First-principles data

Formula & Space group & System & Theory & Remark & Result \\
\hline
IrCo2NiAl4 & P4/mmm & Zn substituting for Ni, 1 in 4 & DFT (LDA) & - & DOS near EF (about ±0.4 eV) 0.463 states/eV per atom; highest spin moment of any atom 0.002 μB \\
cubic Laves phase TaCo2 & - & Nb_Ta center, 1 in 8 & rSCAN & - & DOS near EF (about ±0.4 eV) 1.000 states/eV per atom; spin polarization near the Fermi level 0.69 %; highest spin moment of any atom 1.413 μB \\
orthorhombic Li3Ag3Sn2 intermetallic & Pmmm & - & rSCAN & - & DOS near EF (about ±0.4 eV) 0.297 states/eV per atom \\
trigonal zirconium titanium nitride ZrTi2N3 & P-3m1 & Va_Zr^{0} center, 24-atom cell & DFT-PBEsol & - & DOS near EF (about ±0.4 eV) 0.366 states/eV per atom \\
tetragonal TaMo4 intermetallic & I4/m & Ti_Ta center, 1 in 5 & DFT (LDA) & - & DOS near EF (about ±0.4 eV) 0.524 states/eV per atom \\
orthorhombic CuNiSn8 intermetallic & C222 & - & DFT-PBE & - & DOS near EF (about ±0.4 eV) 0.410 states/eV per atom \\
trigonal PbSi5Ge6 & P3m1 & Bi_Si center (site 3 of 5), 6.67% Bi & DFT (r2SCAN) & - & DOS near EF (about ±0.4 eV) 0.144 states/eV per atom \\
orthorhombic TiAl (titanium monoaluminide) & Pmmm & - & DFT-PBEsol & - & DOS near EF (about ±0.4 eV) 0.981 states/eV per atom \\
Si4C3Ge & P-4m2 & - & DFT-PBEsol & - & DOS near EF (about ±0.4 eV) 0.174 states/eV per atom \\
orthorhombic tantalum niobium silicide Ta2NbSi6 & C222 & Ta_Si^{0} center (next to 3 Nb, 9 Si and 2 Ta), 36-atom cell & WC & - & DOS near EF (about ±0.4 eV) 0.331 states/eV per atom \\
trigonal Co2GaAl2 intermetallic & P3m1 & Zn_Al center (6-fold site), 1 in 12 & DFT (LDA) & - & DOS near EF (about ±0.4 eV) 0.743 states/eV per atom \\
SnPtS2Se2 & - & Bi_Se center in a sheet, 8.33% Bi & DFT-PBEsol & doubtful & DOS near EF (about ±0.4 eV) 0.139 states/eV per atom \\
trigonal Bi7AsSe4 & P3m1 & Va_Se^{0} center (site 1 of 4), 36-atom cell & DFT-PBEsol & doubtful & DOS near EF (about ±0.4 eV) 0.342 states/eV per atom \\
TiNbCuAl5 & P4/mmm & Hf substituting for Nb, 1 in 4 & LAK & - & DOS near EF (about ±0.4 eV) 0.623 states/eV per atom \\
TiCoGa5 & P4/mmm & neutral Ga interstitial, 28-atom cell & DFT-PBEsol & - & DOS near EF (about ±0.4 eV) 0.527 states/eV per atom \\
A15 V3Sn & Pm-3n & Pb_Sn center, 12.5% Pb & DFT (r2SCAN) & doubtful & DOS near EF (about ±0.4 eV) 1.075 states/eV per atom \\
monoclinic Si6C5Ge & Cm & - & DFT-PBEsol & - & DOS near EF (about ±0.4 eV) 0.087 states/eV per atom \\
trigonal PdTeSe & P3m1 & C_Se center, 1 in 9 & DFT-PBEsol & - & DOS near EF (about ±0.4 eV) 0.442 states/eV per atom \\
rhombohedral ordered Sn0.25Si0.75 & R-3m & - & WC & - & DOS near EF (about ±0.4 eV) 0.095 states/eV per atom \\
Sn4C3Ge & R3m & - & rev-vdW-DF2 & - & DOS near EF (about ±0.4 eV) 0.160 states/eV per atom \\
hexagonal titanium tantalum silicide TiTaSi2 & P-6m2 & - & DFT-PBE & - & DOS near EF (about ±0.4 eV) 0.511 states/eV per atom \\
rhombohedral GeSb2Te4 (GST-124) & R-3m & Bi_Sb center, 1 in 8 & DFT (LDA) & - & DOS near EF (about ±0.4 eV) 0.420 states/eV per atom \\
tetragonal ordered Sn0.25Si0.25Ge0.5 & P-4m2 & - & DFT (LDA) & - & DOS near EF (about ±0.4 eV) 0.070 states/eV per atom \\
hexagonal close-packed nickel & - & Cu_Ni center, 6.25% Cu & RPBE & - & DOS near EF (about ±0.4 eV) 1.558 states/eV per atom; spin polarization near the Fermi level -70.19 %; total spin magnetic moment of the cell 9.119 μB; highest spin moment of any atom 0.632 μB \\
cubic Li2AuCd intermetallic & Fm-3m & In_Cd center, 1 in 8 & AM05 & - & DOS near EF (about ±0.4 eV) 0.288 states/eV per atom \\
tetragonal Ti2CN & P4/mmm & Va_N^{0} center, 32-atom cell & DFT-PBE & - & DOS near EF (about ±0.4 eV) 0.305 states/eV per atom \\
trigonal TaWSe2Te2 & P3m1 & P_Te center (next to 3 Ta), 1 in 8 & PBE+D3(BJ) & doubtful: the average over energy may be far from the value at the Fermi level itself, and can even change the other way & DOS near EF (about ±0.4 eV) 0.437 states/eV per atom \\
hexagonal niobium tungsten selenide NbWSe4 & P-6m2 & Nb_W^{0} center, 24-atom cell & optB88-vdW & doubtful & DOS near EF (about ±0.4 eV) 0.538 states/eV per atom \\
trigonal Ti3CN2 & P-3m1 & Va_Ti^{0} center (next to 6 N), 24-atom cell & r²SCAN+D3(BJ) & - & DOS near EF (about ±0.4 eV) 0.231 states/eV per atom \\
C15 TaV2 & - & Va_Ta^{0} center, 24-atom cell & DFT-PBEsol & - & DOS near EF (about ±0.4 eV) 1.205 states/eV per atom \\
cubic HgLi3 intermetallic & Fm-3m & - & PW91 & - & DOS near EF (about ±0.4 eV) 0.411 states/eV per atom \\
hexagonal barium niobium sulfide BaNbS3 & P6_3/mmc & - & DFT (r2SCAN) & doubtful: the average over energy may be far from the value at the Fermi level itself, and can even change the other way & DOS near EF (about ±0.4 eV) 0.401 states/eV per atom \\